DFT results

hexagonal La2O3 (P-3m1), interstitial Ar
functional: DD-RSH-CAM
remark: the carriers may be the host's own; a lower state may be missing; a further charge may be stable; this method missed its lab check
minimum stable charge q_min: 0.00 e

clean Si(001)-2×1 treated in a periodic cell of four dimers, reaction Ge2H6(g) → GeH3* + GeH3* (dissociative adsorption; the two halves go to facing atoms of two dimer rows) at whichever two nearby dimer atoms give the lowest path (bare Si and bare Si), in-plane supercell area 1.18 nm²
functional: rev-vdW-DF2//r²SCAN+rVV10
remark: r2SCAN+rVV10 missed its lab check on barriers; a spin crossing wasn't calculated; a state with two lone dangling bonds may have a lower, spin-polarized form
Ea (relative to the adsorbed state): 0.58 eV
apparent activation energy (TS relative to the separated reactants): -0.09 eV
effective energy barrier (largest climb from any state to any later state on the path): 0.58 eV

cubic rocksalt (B1) AlN with calcium and zirconium substituting 8.33% and 8.33% of the cations, respectively, zero pressure, one Al40Ca4Zr4N48 SQS
functional: r²SCAN+rVV10
crystal volume per cation-sublattice site: 18.27 Å^3

SiO2 on Si(001) (model 3), regular Si-Si bond with added F (charge -1; 0.4 Å into the Si from the interface; nearest its centre are Si at 0.7 Å, O at 1.1 Å and O at 1.9 Å) in a stack
functional: PBEsol on HSE06 geometries
remark: atoms' shifts narrowly missed their lab check; one small model of the interface; the passivant doesn't stay bonded at the defect; the named bond stays whole, and another breaks
initial-state O 1s XPS shift produced by the defect at a single atomic site 3.5 Å from its center: -0.31 eV
initial-state O 1s XPS shift produced by the defect at a single atomic site 3.6 Å from its center: -0.52 eV
initial-state O 1s XPS shift produced by the defect at a single atomic site 3.9 Å from its center: -0.24 eV
initial-state Si 2p XPS shift produced by the defect at a single atomic site 3.9 Å from its center: -0.49 eV
initial-state Si 2p XPS shift produced by the defect at a single atomic site 4.2 Å from its center: -0.01 eV
initial-state Si 2p BE shift due to the defect for the atom with the lower of 2 distinct values 4.4 Å from its center: -0.26 eV

Ta (Im-3m), bound vacancy–oxygen pair, O coordinated by 5 Ta
functional: r2SCAN
remark: rough, from a coarse k-mesh
relaxation volume: -4.3 Å^3

transition-state structure for vapor-phase formation of Mo(NH2)F5 and SiF(NH2)3 from MoF6 and Si(NH2)4, singlet path; second reactant: a molecular model of an amino group; surface modeled: silicon nitride
functional: ωB97X-D3(BJ)
Mo-F distance (breaking bond): 2.02 angstrom
Mayer bond order for the Mo-F bond being cleaved: 0.58
Si-N distance (breaking bond): 1.94 angstrom
Mayer bond order for the Si-N bond being cleaved: 0.72
length of the forming Mo–N bond: 2.14 angstrom
Mayer bond order of the incipient Mo···N bond: 0.79

a shorted capacitor of tetragonal (P4mm) KNbO3 (001) between Rh-ended RhAl(001) electrodes, 17 cation planes thick, ending in NbO2, CsCl-type RhAl strained to fit the film, abrupt single-domain model
functional: r²SCAN+rVV10
remark: not checked against measurements
electrode ε2 (lower principal value, matched to film, tensile +): -5.6 %
major principal strain imposed on the electrode to fit the film (positive in tension): -5.6 %

dissociation of adsorbed CH3 into adsorbed CH2 and H on Mo(110) with 7.1 preadsorbed CH3 per nm², slab cell with a surface area of 1.12 nm²
functional: harmonic transition-state theory on r²SCAN+rVV10//rev-vdW-DF2
remark: the same calculation in rev-vdW-DF2 missed its lab check on clean surfaces' barriers
log10(kf/s⁻¹) at 200 °C: 7.8
log10(kf/s⁻¹) at 300 °C: 8.7
log10(kf/s⁻¹) at 400 °C: 9.4

wet chemical oxidation of the Si-Sn bond in SiGeSn (cluster model SiH2(OH)-SnH3) by HO2⁻ in water, explicit solvation by 3 extra waters, 1 molar etchant, oxidation in more than one elementary step
functional: ωB97M-V/SMD//B3LYP-D4
remark: this method missed its lab check
electronic energy change on forming the reactant complex from the isolated reactants: -67.9 kJ mol⁻¹
ΔE‡_el (separated reactants → TS1, Si-O bond formation): -44.7 kJ mol⁻¹
ΔE_elec of the first intermediate (adduct) vs. separated reactants: -71.3 kJ mol⁻¹
TS2 electronic energy (Si-Sn bond breaks, vs. free reactants): -59.4 kJ mol⁻¹
Eel(INT2, bond cleaved, new group on the center) − Eel(separated reactants): -111.1 kJ mol⁻¹
electronic energy of the third transition state relative to the separated reactants (Sn-O forms and O-O breaks): -67.7 kJ/mol

O vacancy with 2 neighboring O replaced by 2 N, near the a-Al2O3/a-InGaZnO4 interface, at a depth of 0.2 Å in amorphous InGaZnO4 from interface 1
functional: HSE06
remark: one site in one model
net magnetic moment (spin only) in charge state 0: 0.00 μB

amorphous 2:1:1 indium-gallium-zinc oxide, O atom (bonded to 1 In, 1 Ga and 1 Zn; to 2 In, 1 Ga and 1 Zn without the defect; 2.66 Å from the defect) at an O vacancy (charge 0; the missing O was bonded to 1 In, 1 Ga and 1 Zn; nearest metals Ga at 1.4 Å, In at 1.8 Å, Zn at 2.0 Å, In at 3.6 Å and In at 3.8 Å)
functional: r2SCAN
remark: such values missed their lab check; a learned potential made the glass
¹⁷O NMR quadrupolar coupling parameter C_Q: 4.38 MHz
electric-field-gradient (EFG) asymmetry η: 0.44

amorphous SiO2 surface bearing 4.1 Si-CH3 groups per square nanometer, etch step (*O)2Si(CH3)2 + HF(g) → (*O)SiF(CH3)2 + *OH (HF breaking the Si-O back bond), Si site with initial bond lengths Si-O 1.64, 1.65 Å and Si-C 1.84, 1.85 Å, breaking the 1.65 Å bond, 1.45 nm² cell
functional: r²SCAN+rVV10
remark: one patch of a glass that a learned potential made; one site of one small amorphous model
zero-point vibrational energy (ZPVE) correction to the barrier height from the adsorbed state: -0.04 eV
ZPE correction to the transition-state energy relative to the separated reactants: 0.02 eV
ZPE correction to E_ads (before reaction): 0.06 eV